PBE+D3(BJ) gives Al2AsSb (space group P-4m2) (+2% uniaxial strain along [110], other dimensions held) a strain-induced change in total energy of 2.904 meV per atom and a σ (uniaxial, tension positive) of 1.833 GPa.
GFN1-xTB (tight binding) predicts that CoNiSi4 (space group R-3m) (-2.4% biaxial strain in the (0001) plane, other dimensions held) has a strain-induced change in total energy of 16.00 meV per atom and an avg. in-plane stress (+ = tension) of -8.167 GPa.
PBE+D3(BJ) gives InSbSe$_{2}$Te (space group R3m) ((0001) in-plane biaxial strain of +2%, no out-of-plane cell relaxation) a strain-induced change in total energy of 7.169 meV per atom and an avg. in-plane stress (+ = tension) of 1.998 GPa.
MACE-MPA-0 (machine-learned potential) predicts that ZrNbN$_{2}$ (zirconium niobium nitride) (space group P4/mmm) (+0.5% (001) biaxial strain) has a strain-induced change in total energy of 1.034 meV per atom and an avg. in-plane stress (+ = tension) of 2.806 GPa.
PET-MAD-S 1.6 (machine-learned potential) gives Pd$_{8}$PI (space group P$\bar{4}$) (+2% [110] uniaxial strain, lateral dimensions fixed) a strain-induced change in total energy of 3.570 meV per atom and a σ (uniaxial, tension positive) of 3.412 GPa.
PET-OMat-S (machine-learned potential) gives KLaMg$_{2}$O$_{4}$ (potassium lanthanum magnesium oxide) (space group P4/mmm) (-3% (001) biaxial strain) a strain-induced change in total energy of 26.82 meV per atom and an avg. in-plane stress (+ = tension) of -10.01 GPa.
PET-OMat-S (machine-learned potential) gives IrPtGe$_{2}$ (iridium platinum germanide) (space group Pmn2$_{1}$) (+1.6% (001) biaxial strain) a strain-induced change in total energy of 6.847 meV per atom and an avg. in-plane stress (+ = tension) of 4.085 GPa.
MACE-MPA-0 (machine-learned potential) predicts that Ni$_{3}$Sn$_{2}$Bi$_{2}$ intermetallic (space group Cm) (-2% (010) biaxial strain) has a strain-induced change in total energy of 5.824 meV per atom and an avg. in-plane stress (+ = tension) of -2.475 GPa.
optB88-vdW gives ZrPtS$_{4}$ (zirconium platinum sulfide) (space group C2/m) (+0.75% (100) biaxial strain) a strain-induced change in total energy of 1.012 meV per atom and an avg. in-plane stress (+ = tension) of 1.024 GPa.
PET-MAD-S 1.6 (machine-learned potential) predicts that a 2D form of GaSe (gallium selenide) (uniaxial Δa/a$_{0}$ = +1% at fixed transverse dimensions, with a the shortest lattice vector) has a strain-induced change in total energy of 0.718 meV per atom and a uniaxial stress (tension positive) of 0.747 N/m.
PBE predicts that ReMn5Pt2 (space group P4/mmm) (+3% biaxial strain in the (001) plane, other dimensions held) (remark: doubtful) has a strain-induced change in total energy of 18.08 meV per atom.
rigid-ion Morse (force field) predicts that Ba2SrCaTi4O12 (space group I4/mmm) (-3% biaxial strain in the (110) plane, other dimensions held) has a strain-induced change in total energy of 30.67 meV per atom and an avg. in-plane stress (+ = tension) of -14.36 GPa.
r²SCAN predicts that MgZn$_{3}$S$_{2}$Se$_{2}$ (space group P3m1) (uniaxial [0001] strain of -2.25%) has a strain-induced change in total energy of 3.603 meV per atom and a σ (uniaxial, tension positive) of -2.319 GPa.
PET-OMAD-S (machine-learned potential) gives MnWCoNi intermetallic (space group Fmmm) ((001) in-plane biaxial strain of +1.5%, no out-of-plane cell relaxation) a strain-induced change in total energy of 10.19 meV per atom and an avg. in-plane stress (+ = tension) of 9.134 GPa.
PET-OMat-S (machine-learned potential) gives ZrNbF6 (space group Fm-3m) (+1.5% biaxial strain in the (001) plane) a strain-induced change in total energy of 4.981 meV per atom and an avg. in-plane stress (+ = tension) of 2.708 GPa.
PET-OMat-S (machine-learned potential) gives Pb$_{6}$S$_{5}$Se (space group C2/m) (-3% (100) biaxial strain) a strain-induced change in total energy of 14.62 meV per atom and an avg. in-plane stress (+ = tension) of -2.977 GPa.
PET-OMat-S (machine-learned potential) predicts that 8H-zinc sulfide (+2.4% (0001) biaxial strain) has a strain-induced change in total energy of 10.34 meV per atom and an avg. in-plane stress (+ = tension) of 3.285 GPa.
PET-OMat-S (machine-learned potential) gives TiNbMo$_{2}$ intermetallic (space group Imm2) ((001) in-plane biaxial strain of +2.4%, no out-of-plane cell relaxation) a strain-induced change in total energy of 23.04 meV per atom and an avg. in-plane stress (+ = tension) of 8.797 GPa.
SevenNet-l3i5 (machine-learned potential) gives BaVS$_{3}$ (barium vanadium sulfide) (space group P6$_{3}$/mmc) (shear strain of +3% between the [0001] and [1$\bar{1}$00] directions) a strain-induced change in total energy of 0.047 meV per atom and a shear stress τ of 0.031 GPa.
PBE predicts that cubic lanthanum aluminate (space group Pm$\bar{3}$m) (-4.5% [111] uniaxial strain, lateral dimensions fixed) has a strain-induced change in total energy of 30.28 meV per atom and a σ (uniaxial, tension positive) of -20.61 GPa.
Stillinger-Weber (force field) predicts that Hg$_{5}$Se$_{2}$Te$_{3}$ (space group R3m) (+1% (001) biaxial strain) has a strain-induced change in total energy of 1.434 meV per atom and an avg. in-plane stress (+ = tension) of 0.729 GPa.
Tersoff (force field) gives 39R-silicon carbide (+2.25% [0001] uniaxial strain, lateral dimensions fixed) a strain-induced change in total energy of 8.621 meV per atom and a σ (uniaxial, tension positive) of 11.66 GPa.
EAM (force field) predicts that CoNi5Al6 (space group P2/m) (-0.8% biaxial strain in the (001) plane) has a strain-induced change in total energy of 1.139 meV per atom and an avg. in-plane stress (+ = tension) of -2.017 GPa.
SevenNet-0 (machine-learned potential) gives La2NiIn5Ga5 (space group I-4m2) (+1.6% biaxial strain in the (001) plane) a strain-induced change in total energy of 2.350 meV per atom and an avg. in-plane stress (+ = tension) of 0.988 GPa.